First-principles data

According to ωB97M-V without VV10//ωB97X-D3(BJ), gaseous BMe2(NC4H8) (name: dimethyl(pyrrolidino)borane) (remark: not checked against measurements) has an average static electronic dipole polarizability of 14.1 Å3.

At the ωB97M-V without VV10//ωB97X-D3(BJ) level, gaseous Sc(NMe2)2(OH) (name: bis(dimethylamido)(hydroxo)scandium) (remark: not checked against measurements) shows an average static electronic dipole polarizability of 16.8 Å3.

According to ωB97M-V without VV10//ωB97X-D3(BJ), gaseous IrCp(vtms) (name: (cyclopentadienyl)(vinyltrimethylsilane)iridium) (remark: not checked against measurements) has an average static electronic dipole polarizability of 25.7 Å3.

According to ωB97M-V without VV10//ωB97X-D3(BJ), gaseous V(tBu)Cl3 (name: (tert-butyl)trichlorovanadium) (remark: not checked against measurements) has an average static electronic dipole polarizability of 19.5 Å3.